{"formula": "Rh(acac) + H2 → RhH2(acac) (oxidative addition, gas phase)", "case": "acac: acetylacetonate", "xc": "CCSD(T)//ωB97X-D3(BJ)", "remark": "the same calculation in ωB97M-V missed its lab check on activation energies; a ground state's spin is unsure; a lower saddle may exist; its basis overbinds saddles with such heavy atoms, so the barrier is probably too low", "enthalpy of the singlet transition state for step 2 of 2 relative to the separated reactants at 298 K [kJ/mol]": -97.5}
{"formula": "reaction of SiH3N(CH3)2 with HI to form SiH3I and HN(CH3)2 in the gas phase", "xc": "PBE0-D3(BJ)//ωB97X-D3(BJ)", "remark": "the same calculation in ωB97M-V missed its lab check on activation energies", "enthalpy of the singlet transition state for step 2 of 2 relative to the separated reactants at 298 K [kJ/mol]": -32.5}
{"formula": "the gas-phase ligand exchange VOCl3 + BH3 → VH(O)Cl2 + BH2Cl", "xc": "CCSD(T)//ωB97X-D3(BJ)", "remark": "not checked against measurements; its basis overbinds saddles with such heavy atoms, so the barrier is probably too low", "enthalpy of the singlet transition state for step 1 of 2 relative to the separated reactants at 298 K [kJ/mol]": -12.4}
{"formula": "gas-phase ligand exchange Mo(CH2CHCH2)Cp(CO)2 + AlH3 → MoHCp(CO)2 + AlH2(CH2CHCH2)", "xc": "PBE0-D3(BJ)//ωB97X-D3(BJ)", "remark": "not checked against measurements; one step's saddle wasn't found in DFT", "enthalpy of the singlet transition state for step 1 of 2 relative to the separated reactants at 298 K [kJ/mol]": 51.1}
{"formula": "gas-phase oxidative addition Ru(dmbd)(CO)2 + H2 → RuH2(dmbd)(CO)2", "case": "dmbd: 2,3-dimethylbutadiene", "xc": "ωB97M-V//ωB97X-D3(BJ)", "remark": "this method missed its lab check on activation energies; a lower saddle may exist", "enthalpy of the singlet transition state for step 2 of 2 relative to the separated reactants at 298 K [kJ/mol]": -54.1}
{"formula": "bimolecular gas-phase exchange HfCl4 + Zn(C2H5)2 → Hf(C2H5)Cl3 + Zn(C2H5)Cl", "xc": "PW6B95-D3(BJ)//ωB97X-D3(BJ)", "remark": "not checked against measurements; the saddle lies below the separated products; part of the path wasn't followed, so the barrier may be higher", "enthalpy change from the separated reactants to the singlet activated complex at 298 K [kJ/mol]": -31.8}
{"formula": "the gas-phase ligand exchange IrF6 + Al(C2H5)3 → Ir(C2H5)F5 + Al(C2H5)2F", "xc": "PW6B95-D3(BJ)//ωB97X-D3(BJ)", "remark": "not checked against measurements; strong spin-orbit coupling is left out", "transition-state enthalpy at 298 K (relative to the separated reactants, quartet path, step 2 of 2) [kJ/mol]": -240.5}
{"formula": "the gas-phase ligand exchange Ti(CH3)Cl3 + AlH3 → TiHCl3 + AlH2(CH3)", "xc": "PBE0-D3(BJ)//ωB97X-D3(BJ)", "remark": "not checked against measurements; a lower saddle may exist", "enthalpy of the singlet transition state for step 2 of 2 relative to the separated reactants at 298 K [kJ/mol]": -55.8}